[transition-state theory on ωB97M-V//r²SCAN+rVV10] α-cristobalite SiO2(101) with single silanols (one OH per surface Si) at 4.9 per nm², reaction O-H* + CoCl2(tmeda) → O-CoCl(tmeda)* + HCl (first ligand exchange; tmeda = tetramethylethylenediamine), 1.63 nm² cell (remark: r2SCAN+rVV10 missed its lab check on barriers; the products lie above the transition state; the saddle may be that of another motion): log10 of the surface reaction rate constant in s⁻¹, starting from the adsorbed state, at 100 °C = -1.7, log10 of the surface reaction rate constant in s⁻¹, starting from the adsorbed state, at 200 °C = 1.2, log10 of the surface reaction rate constant in s⁻¹, starting from the adsorbed state, at 300 °C = 3.2, log10 of the surface reaction rate constant in s⁻¹, starting from the adsorbed state, at 400 °C = 4.5
[transition-state theory on r²SCAN+rVV10] hydroxylated rutile SnO2(110), with 4.7 terminal OH and 4.7 bridging OH per nm², reaction OH* + H2S → SH* + H2O (surface group's replacement), 1.29 nm² cell (remark: not checked against measurements; sensitive to the slab's thickness): log10 of the surface reaction rate constant in s⁻¹, starting from the adsorbed state, at 300 °C = 1.4, log10 of the surface reaction rate constant in s⁻¹, starting from the adsorbed state, at 400 °C = 2.9
[transition-state theory on HSE06-D3(BJ)//r²SCAN+rVV10] bare (101) surface of anatase TiO2, reaction Si2Cl6 → SiCl3* + SiCl3* (dissociative adsorption; SiCl3 = trichlorosilyl), 1.16 nm² cell (remark: r2SCAN+rVV10 missed its lab check on barriers): base-10 logarithm of the forward reaction rate constant (s⁻¹) from the adsorbed complex at 400 °C = 3.5
[transition-state theory on RPBE//r²SCAN+rVV10] (0001) surface of β-Si3N4 with 6.0 NH2 nm⁻² and 6.0 NH nm⁻², etch step (*N)2(*NH)Si(NH2) + HF(g) + H2O(g) → (*N)2(*NH)SiF + H2O(g) + NH3(g) (HF replacing NH2, with H2O as the proton's relay), 1.50 nm² cell (remark: r2SCAN+rVV10 missed its lab check on barriers; a lower path may exist): log10 of the surface reaction rate constant in s⁻¹ at 25 °C, from the adsorbed state = -9.7, log10 of the surface reaction rate constant in s⁻¹ at 250 °C, from the adsorbed state = 0.2, log10 of the surface reaction rate constant in s⁻¹ at 600 °C, from the adsorbed state = 5.6
[transition-state theory on ωB97M-V//r²SCAN+rVV10] Si(001)-(2×1)-H surface with SB steps (unrebonded), reaction SnH4(g) + H* → SnH3* + H2(g) (exchange with a surface group; the molecule's Sn atom gives one of its own H atoms to the leaving group, and takes the surface's) at a surface Si atom at a step's edge, 4.73 nm² cell (remark: not checked against measurements): log10 of the surface reaction rate constant in s⁻¹, starting from the adsorbed state, at 800 °C = 3.2
[transition-state theory on rev-vdW-DF2//r²SCAN+rVV10] otherwise bare Si(001)-2×1 with a single-atomic-layer Ge termination, reaction SiHCl2* → SiHCl* + Cl* (decomposition of an adsorbed fragment; the group's Cl moves to a surface Ge atom that is three or more bonds from its site, and its Si atom bonds to a surface Ge atom that is two bonds from its site) at the two atoms of one dimer (Ge-SiHCl2 and Ge-H), 2.36 nm² cell (remark: r2SCAN+rVV10 missed its lab check on barriers; the reference surface relaxed to a lower form): lg(k/s⁻¹) at 400 °C = 7.0
[transition-state theory on RPBE//r²SCAN+rVV10] (111) surface of germanium with every outermost atom terminated by a single hydrogen atom, etch step (*Ge)2Ge(OH)2 + H2O(g) + H2O(g) → (*Ge)Ge(OH)3 + *GeH + H2O(g) (H2O breaking the Ge-Ge back bond, with a second H2O as the proton's relay; once the site has reacted with 1 H2O), 1.25 nm² cell (remark: r2SCAN+rVV10 missed its lab check on barriers): log10 k (k in s⁻¹, reaction from the adsorbed state, 25 °C) = -21.4, log10 k (k in s⁻¹, reaction from the adsorbed state, 250 °C) = -7.2
[transition-state theory on HSE06-D3(BJ)//r²SCAN+rVV10] a-HfO2 at a surface coverage of 6.7 OH/nm², reaction O-H* + InMe3 → O-InMe2* + CH4 (first ligand exchange), 1.19 nm² cell (remark: r2SCAN+rVV10 missed its lab check on barriers; one patch of a glass that a learned potential made): base-10 logarithm of the forward reaction rate constant (s⁻¹) from the adsorbed complex at 100 °C = 7.3, base-10 logarithm of the forward reaction rate constant (s⁻¹) from the adsorbed complex at 200 °C = 8.4, base-10 logarithm of the forward reaction rate constant (s⁻¹) from the adsorbed complex at 300 °C = 9.2, base-10 logarithm of the forward reaction rate constant (s⁻¹) from the adsorbed complex at 400 °C = 9.7
[transition-state theory on r²SCAN+rVV10] InSb (110) surface, otherwise clean, reaction C2H5* + H* → C2H6(g) (recombinative desorption) at two top atoms that face each other across a trough (In-C2H5 and Sb-H), 1.80 nm² cell (remark: this method missed its lab check on barriers): lg(k/s⁻¹) at 300 °C = 5.8, lg(k/s⁻¹) at 400 °C = 6.8, lg(k/s⁻¹) at 500 °C = 7.5
[transition-state theory on HSE06-D3(BJ)//r²SCAN+rVV10] a-Al2O3 with a surface fluorine concentration of 7.2 at./nm², etch step *AlF + *O + HF(g) + HF(g) → *AlF-F + *O-H + HF(g) (HF splitting its H-F bond over AlF and O, with a second HF as the proton's relay), at a site with one Al that starts bonded to F at 1.78, O at 1.80, O at 1.88, O at 1.88 and O at 1.88 Å, 1.11 nm² cell (remark: not checked against measurements; a higher saddle may lie on the way; a lower path may exist; one patch of a glass that a learned potential made; one site of one small amorphous model; the products lie above the transition state; the surface is metastable, as it has a lower form): log10 k (k in s⁻¹, reaction from the adsorbed state, 25 °C) = 3.1, log10 k (k in s⁻¹, reaction from the adsorbed state, 250 °C) = 7.2, log10 k (k in s⁻¹, reaction from the adsorbed state, 600 °C) = 9.4
[transition-state theory on HSE06-D3(BJ)//r²SCAN+rVV10] clean Si(001)-2×1 with one C atom just underneath the site, reaction PH3(g) → PH2* + H* (dissociative adsorption) at the two atoms of one dimer (bare Si and bare Si), 2.36 nm² cell (remark: r2SCAN+rVV10 missed its lab check on barriers; the adsorbed state is at another site): log10 of the surface reaction rate constant in s⁻¹, starting from the adsorbed state, at 400 °C = 7.5
[transition-state theory on rev-vdW-DF2//r²SCAN+rVV10] hydroxylated (0001) slab of hexagonal La2O3 bearing 10.0 OH per square nanometer of surface, reaction O-H* + O-AlMe2* → (O)2AlMe* + CH4 (later ligand exchange; following O-H* + AlMe3 → O-AlMe2* + CH4; the grafted Al is bonded to one O and one OH of the surface), 1.20 nm² cell (remark: r2SCAN+rVV10 missed its lab check on barriers; may be largely strain; other bonds change too): lg(k/s⁻¹) at 100 °C = -3.1, lg(k/s⁻¹) at 200 °C = 0.1, lg(k/s⁻¹) at 300 °C = 2.2, lg(k/s⁻¹) at 400 °C = 3.7
[transition-state theory on RPBE//r²SCAN+rVV10] clean rhenium (0001) surface, reaction N2H4 → NH2* + NH2* (dissociative adsorption), 1.05 nm² cell (remark: r2SCAN+rVV10 missed its lab check on barriers): log10 of the surface reaction rate constant in s⁻¹, starting from the adsorbed state, at 100 °C = 10.3, log10 of the surface reaction rate constant in s⁻¹, starting from the adsorbed state, at 200 °C = 10.9, log10 of the surface reaction rate constant in s⁻¹, starting from the adsorbed state, at 300 °C = 11.3, log10 of the surface reaction rate constant in s⁻¹, starting from the adsorbed state, at 400 °C = 11.6
[transition-state theory on r²SCAN+rVV10] TiN(111) where the next N layer is entirely NH, reaction N-H* + Si2Cl6 → N-Si(SiCl3)Cl2* + HCl (first ligand exchange; SiCl3 = trichlorosilyl), 0.93 nm² cell (remark: this method missed its lab check on barriers; a lower path may exist): log10 of the surface reaction rate constant in s⁻¹, starting from the adsorbed state, at 300 °C = 0.1, log10 of the surface reaction rate constant in s⁻¹, starting from the adsorbed state, at 400 °C = 1.8
[transition-state theory on rev-vdW-DF2//r²SCAN+rVV10] GaSb (110) surface, otherwise clean, reaction AsH2C(CH3)3(g) + CH3* → AsHC(CH3)3* + CH4(g) (exchange with a surface group; the molecule's H atom bonds to the surface group's C atom, and the rest of the molecule stays on the surface) at a surface Ga atom, a neighbouring Sb bears H, 1.58 nm² cell (remark: not checked against measurements): log10 of the surface reaction rate constant in s⁻¹, starting from the adsorbed state, at 400 °C = 3.9, log10 of the surface reaction rate constant in s⁻¹, starting from the adsorbed state, at 550 °C = 5.5, log10 of the surface reaction rate constant in s⁻¹, starting from the adsorbed state, at 700 °C = 6.6
[transition-state theory on rev-vdW-DF2//r²SCAN+rVV10] hydroxylated wurtzite ZnO(0001), with 5.6 bridging OH per nm², reaction O-H* + O-ZnMe* → (O)2Zn* + CH4 (later ligand exchange; following O-H* + ZnMe2 → O-ZnMe* + CH4; the grafted Zn is bonded to one O and one OH of the surface), 1.08 nm² cell (remark: r2SCAN+rVV10 missed its lab check on barriers; may be largely strain; the polar slab has an unscreened field): log₁₀[k(100 °C)/s⁻¹] for the barrier-crossing step = -6.6, log₁₀[k(200 °C)/s⁻¹] for the barrier-crossing step = -2.7, log₁₀[k(300 °C)/s⁻¹] for the barrier-crossing step = -0.2, log₁₀[k(400 °C)/s⁻¹] for the barrier-crossing step = 1.6